Computed values

Formula & Space group & Case & Theory & Remark & Electronic density of states near the Fermi level (within about 0.2 eV) [states/eV per atom] \\
\hline
VSn₂S₃Te₂Se & Cm, No. 8 & on the lattice of TaSn2S3Te2Se & DFT (LDA) & doubtful & 0.552 \\